Simulation summary

We ran r2SCAN+D3(BJ) on ScSb2Se2S2Br (C2/m, #12) (+2% uniaxial strain along [010], other dimensions held) and found that its mean nearest-neighbor separation is 2.695 angstrom, its shortest Se–neighbor distance in the first coordination shell is 2.690 angstrom and its distance from selenium to the furthest atom in its first coordination sphere is 2.699 angstrom.

We ran r2SCAN on Co4N (Pm-3m) (+2.4% biaxial strain in the (001) plane, other dimensions held) and found that its mean nearest-neighbor separation is 2.030 angstrom, its shortest Co–neighbor distance in the first coordination shell is 1.852 angstrom and its distance from cobalt to the furthest atom in its first coordination sphere is 2.682 angstrom.

When Y2In2AlN5 (R-3m, #166) (+4.5% shear strain between [0001] and [11-20]) is calculated with r2SCAN, the mean nearest-neighbor separation is 2.255 angstrom, the shortest Al–neighbor distance in the first coordination shell is 2.153 angstrom and the distance from aluminum to the furthest atom in its first coordination sphere is 2.268 angstrom.

We ran r2SCAN+rVV10 on Ag2WS4 (I-42m) (+3% uniaxial strain along [100], other dimensions held) and found that its mean nearest-neighbor separation is 2.324 angstrom, its shortest S–neighbor distance in the first coordination shell is 2.237 angstrom and its distance from sulfur to the furthest atom in its first coordination sphere is 2.556 angstrom.

We ran r2SCAN on Mg2Hg5Se2Te5 (R3m, #160) (on the lattice of Mg2Cd5Se2Te5) and found that its mean nearest-neighbor separation is 2.749 angstrom and its mean bond length between the Hg site and its 4 nearest neighbours is 2.798 angstrom.

When SnSi5 (P3m1, #156) (on the lattice of GeSi5) is calculated with PBEsol, the mean nearest-neighbor separation is 2.323 angstrom and the mean bond length between the Sn site and its 4 nearest neighbours is 2.468 angstrom.

When Ge2SO3 (P2_1, #4) is calculated with r2SCAN (remark: doubtful: two programs disagree under PBEsol), the mean nearest-neighbor separation is 1.821 angstrom and the avg. distance from O to its 2 NNs is 1.754 angstrom.

When GaTe (Fmm2, #42) (on the lattice of AlTe) is calculated with r2SCAN+D3(BJ), the mean nearest-neighbor separation is 2.550 angstrom and the mean bond length between the Ga site and its 4 nearest neighbours is 2.610 angstrom.

When ordered Sn0.125Si0.875 (P3m1, #156) (+3.6% biaxial strain in the (0001) plane, other dimensions held) is calculated with r2SCAN, the mean nearest-neighbor separation is 2.421 angstrom, the shortest Sn–neighbor distance in the first coordination shell is 2.549 angstrom and the distance from tin to the furthest atom in its first coordination sphere is 2.631 angstrom.

We ran r2SCAN on As3BN4 (P-43m) (on the lattice of In3BN4) and found that its mean nearest-neighbor separation is 1.800 angstrom and its mean bond length between the As site and its 4 nearest neighbours is 2.201 angstrom.

When InAl4As3Bi2 (Imm2) (on the lattice of InAl4As3Sb2) is calculated with r2SCAN, the mean nearest-neighbor separation is 2.551 angstrom and the mean bond length between the Bi site and its 4 nearest neighbours is 2.672 angstrom.

When ordered Hf2In0.5Ga0.5 (C2/m, #12) (on the lattice of Ti4InGa) is calculated with PBEsol, the mean nearest-neighbor separation is 2.759 angstrom and the mean bond length between the Hf site and its 12 nearest neighbours is 2.890 angstrom.

When ordered Mg0.5Cd0.25Hg0.25Se (Pm, #6) (+1.5% biaxial strain in the (100) plane, other dimensions held) is calculated with r2SCAN, the mean nearest-neighbor separation is 2.614 angstrom, the shortest Hg–neighbor distance in the first coordination shell is 2.656 angstrom and the distance from mercury to the furthest atom in its first coordination sphere is 3.223 angstrom.

We ran r2SCAN on ordered Mg0.2Zn0.8Se0.4Te0.6 (R3m, #160) (on the lattice of MgCd4Se2Te3) and found that its mean nearest-neighbor separation is 2.691 angstrom and its mean bond length between the Zn site and its 4 nearest neighbours is 2.729 angstrom.

We ran r2SCAN on BaCuInSn (R3m) (on the lattice of BaPdInSn) and found that its mean nearest-neighbor separation is 2.915 angstrom and its mean bond length between the Cu site and its 6 nearest neighbours is 2.796 angstrom.

When Lu3GaN (Pm-3m) (on the lattice of Sc3GaN) is calculated with r2SCAN, the mean nearest-neighbor separation is 2.365 angstrom and the mean bond length between the Lu site and its 2 nearest neighbours is 2.184 angstrom.

We ran r2SCAN on Cu2HgGeSe2Te2 (Fmm2, #42) (+1.6% biaxial strain in the (010) plane, other dimensions held) and found that its mean nearest-neighbor separation is 2.532 angstrom, its shortest Te–neighbor distance in the first coordination shell is 2.584 angstrom and its distance from tellurium to the furthest atom in its first coordination sphere is 2.812 angstrom.

When ordered Cd0.875Zn0.125S (P3m1, #156) (on the lattice of Cd7ZnSe8) is calculated with r2SCAN, the mean nearest-neighbor separation is 2.608 angstrom and the mean bond length between the S site and its 4 nearest neighbours is 2.633 angstrom.

When Si3C (R3m, #160) (at 2.5 GPa) is calculated with r2SCAN, the mean nearest-neighbor separation is 2.012 angstrom, the shortest Si–neighbor distance in the first coordination shell is 1.903 angstrom and the distance from silicon to the furthest atom in its first coordination sphere is 2.325 angstrom.

When ordered In0.8Al0.2As (I-4m2, #119) (on the lattice of In4AlP5) is calculated with HSE06, the mean nearest-neighbor separation is 2.503 angstrom and the mean bond length between the As site and its 4 nearest neighbours is 2.518 angstrom.

We ran r2SCAN on GaB3P2Sb2 (Cmm2, #35) (on the lattice of AlB3P2Sb2) and found that its mean nearest-neighbor separation is 2.155 angstrom and its mean bond length between the Ga site and its 4 nearest neighbours is 2.377 angstrom.

When SnPtGe (F-43m, #216) (on the lattice of SnCoGe) is calculated with r2SCAN, the mean nearest-neighbor separation is 2.551 angstrom and the mean bond length between the Pt site and its 8 nearest neighbours is 2.551 angstrom.

When InB4NP4 (R3m, #160) (on the lattice of InB4NAs4) is calculated with r2SCAN, the mean nearest-neighbor separation is 1.959 angstrom and the mean first-shell distance ⟨R⟩ for the P site is 2.077 angstrom.

We ran r2SCAN on LaRu2RhB2 (Cmmm, #65) (on the lattice of YRu2RhB2) and found that its mean nearest-neighbor separation is 2.318 angstrom and its mean bond length between the La site and its 20 nearest neighbours is 3.127 angstrom.